Simulation summary

1. thermal ALD of TaSi2 on Si-terminated TaSi2(10-12) from Ta((CH3)3CN)(N(CH3)2)3, then SiCl4, then H2, doses: 10 Pa for 2 s then 100 Pa for 10 s then 100 Pa for 10 s, with 5 s purges: a mean-field microkinetic model on optB88-vdW//rev-vdW-DF2 (worse than guessing on published processes) (remark: this model missed its lab check; growth from the precursor alone may be false; the model has no sink for the precursor's carbon, so any that stays limits growth; saturation is unsure, as dense layers rebuild the surface; no growth of TaSi2, with solid TaC favoured; that may be false, as this functional puts deposition too far uphill) net Si growth per cycle (100 °C) 0.00 atoms/nm², net Ta growth per cycle (100 °C) 0.00 atoms/nm²
2. low-density amorphous InGaZnO4 (5.53 g/cm³), O atom (bonded to 2 In, 1 Ga and 1 Zn; 3.31 Å from the defect) at an O vacancy (charge +2; the missing O was bonded to 1 In, 1 Ga and 2 Zn; nearest metals Ga at 2.4 Å, In at 2.5 Å, Zn at 2.5 Å, Zn at 2.8 Å and Ga at 3.2 Å): LAK on r2SCAN geometries (remark: such values missed their lab check; a learned potential made the glass) quadrupole coupling C_Q of ¹⁷O 2.64 MHz
3. bare C54-TiSi2(001), reaction MoO2Cl2 → MoOCl2* + O* at a full inhibitor layer of 3-hexyne (bound by hexyne → C6H9* + H*; 2.6 per nm²), 1.57 nm² cell, gas at 10 Pa: transition-state theory on rev-vdW-DF2//r2SCAN+rVV10 (remark: not checked against measurements; from a constrained structure, not a true saddle; its electronic state is in doubt; the product can fall back, so it assumes a further step that takes 1 s; the slab has a lower form; with estimated vibrations) log10 of the net rate per site in s⁻¹, ignoring competing reactions (250 °C) -7.9, log10 of the net rate per site in s⁻¹, ignoring competing reactions (400 °C) -5.9, log10 of the net rate per site in s⁻¹, ignoring competing reactions (550 °C) -4.6
4. hexagonal GaN, Cu_{Ga} defect, charge +1, spin 3/2, about C3v symmetry, nucleus: Ga with 4 N at 1.93 to 1.98 Å, 3.2 Å from the atom with the most spin, mean of 3 alike: DFT-HSE06 (remark: the isotropic part lacks core polarization) principal ⁶⁹Ga hyperfine value (smallest in size) -18.7 MHz, principal ⁶⁹Ga hyperfine value (middle in size) -21.9 MHz, principal ⁶⁹Ga hyperfine value (largest in size) -22.6 MHz
5. reaction SiC* → C* + Si* on Ni-terminated δ-Ni2Si(100) (axes b < a < c): RPBE//rev-vdW-DF2 (remark: not checked against measurements; the surface itself rearranges) reaction energy (each species adsorbed separately) -0.15 eV
6. TiN(111) with a full monolayer of O at the next-layer N lattice sites and 1/3 ML H bonded to O, reaction OH* + AcOH → OAc* + H2O (AcOH = acetic acid), 0.93 nm² cell: r2SCAN+rVV10 length of the new Ti-O bond in the product 2.18 Å
7. alpha-quartz SiO2 (P3_221), H_{i} defect, net spin 0 μB at charge +1 and 1 μB at charge 0: r2SCAN + one-dimensional multiphonon theory with HSE06 coupling (remark: a lower electronic state was found; one charge is never the lowest (negative U); one vibration describes it poorly; from an extrapolated curve; other routes probably dominate; such values missed their lab check badly, and real capture can be far faster) direct multiphonon capture cross-section at 300 K (electron capture at charge +1) 1.9e-19 cm²
8. the gas-phase addition WOCl4 + HCl → W(OH)Cl5: PBE0-D3(BJ)//ωB97X-D3(BJ) (remark: not checked against measurements) activation enthalpy at 298 K (from separated reactants, singlet path) 75.5 kJ/mol
9. gaseous MoCl2Br3, name: tribromodichloromolybdenum: ωB97M-V//ωB97X-D3(BJ) Mo 4d share of the orbital emptied by vertical ionization 63 %, Br 4p share of the orbital emptied by vertical ionization 26 %, Cl 3p share of the orbital emptied by vertical ionization 10 %, root-mean-square radius of the orbital emptied by vertical ionization 1.7 Å
10. amorphous HfO2 film surface with an areal OH density of 6.7/nm², MoCl5 adsorbed on a full inhibitor layer of butanethiol (bound by BuSH + OH* → C4H9S* + H2O; 3.3 per nm²), 1.19 nm² cell: r2SCAN+rVV10 (remark: one patch of a glass that a learned potential made) shortest distance from the molecule's Cl to the surface's H 2.17 Å, shortest distance from the molecule's Mo to an inhibitor's S 2.42 Å, height of the precursor's Mo above the undisturbed layer's top heavy atom -1.2 Å, net Bader charge of the adsorbed molecule -0.41 e
11. isolated neutral Ca–Kr diatomic system, lowest electronic state found, relative to the separate atoms: scalar-relativistic PBE0 (remark: not checked against measurements) interaction energy (0.25 Å apart) 7857.6 eV, interaction energy (0.3 Å apart) 5135.1 eV, interaction energy (0.35 Å apart) 3561.2 eV, interaction energy (0.4 Å apart) 2549.7 eV, interaction energy (0.45 Å apart) 1800.2 eV, interaction energy (0.5 Å apart) 1304.8 eV
12. reaction Ir(Me-amd)(CO)2* + O* → Ir(CO)2* + CH3NC(CH3)(O)NCH3* on Ir(111), Me-amd: N,N'-dimethylacetamidinate: r2SCAN+rVV10//rev-vdW-DF2 (remark: this method puts whole depositions too far uphill) reaction energy (each species adsorbed separately) 0.82 eV
13. Ge–H bond rupture by F⁻(aq) in the Ge model cluster GeH2(GeH3)–H, 3 further explicit waters, etchant at 1 mol/L, direct path with no adduct: DLPNO-CCSD(T)/CBS//B3LYP-D4 plus ωB97M-V/SMD solvation (remark: this method missed its lab check) Gibbs energy of the reactant complex relative to the separated reactants (25 °C) 34.8 kJ/mol, Gibbs energy of the transition state relative to the separated reactants (Ge-F forms, Ge-H breaks and H transfer, 25 °C) 191.7 kJ/mol, Gibbs energy of the product complex relative to the separated reactants (25 °C) 67.1 kJ/mol
14. the aqueous cleavage of the Si-O bond of Si(OSiH3)(OH)2-OSiH3 (a cluster model of SiO2) by H2SO4, 3 further explicit waters, etchant at 1 mol/L, its parts already together, associative path: ωB97M-V/SMD//B3LYP-D4 (remark: this method missed its lab check) electronic energy of the reactant complex relative to the separated reactants -55.6 kJ/mol, electronic energy of the first transition state relative to the separated reactants (Si-O forms and 2 H transfers) -1.9 kJ/mol, electronic energy of the intermediate relative to the separated reactants (adduct) -18.9 kJ/mol, electronic energy of the second transition state relative to the separated reactants (Si-O breaks) -5.8 kJ/mol, electronic energy of the product complex relative to the separated reactants -28.1 kJ/mol
15. amorphous oxide with a metal composition of In:Ga:Zn = 2:1:2, O atom (neighbours Zn at 1.99 Å (which has 4 O), In at 2.05 Å (4 O), In at 2.12 Å (5 O), Zn at 2.12 Å (4 O); 3.0 Å from the defect) at an O vacancy (charge 0; the missing O was bonded to 1 In, 1 Ga and 1 Zn; nearest metals Ga at 1.6 Å, Zn at 1.6 Å, In at 2.0 Å, In at 3.5 Å and Ga at 3.6 Å): r2SCAN with half a core hole (remark: such values missed their lab check; a learned potential made the glass) shift of the onset of the O K-edge absorption (relative to the same atom without the defect) -0.54 eV, shift of the centroid of the O K-edge absorption (relative to the same atom without the defect) -0.08 eV
16. amorphous In-Ga oxide (In:Ga = 3:1), O atom (bonded to 4 In; 3.51 Å from the defect) at interstitial H (charge -1; as a hydroxyl; nearest metals In at 2.6 Å, Ga at 2.6 Å, In at 2.8 Å, In at 2.8 Å and In at 3.1 Å): DFT-r2SCAN (remark: not checked against measurements; a learned potential made the glass; it may ionize in a larger cell; metals trap two of the electrons, and in HSE06 such forms are almost never as stable as charge +1; includes a lasting rearrangement of the glass; without the cell's charged background, about 0.2 eV higher per unit of positive charge; with the core hole its sign may differ) initial-state O 1s binding-energy shift (relative to its element's mean in the defect-free film) -0.08 eV, initial-state O 1s binding-energy shift (relative to the same atom without the defect) 0.15 eV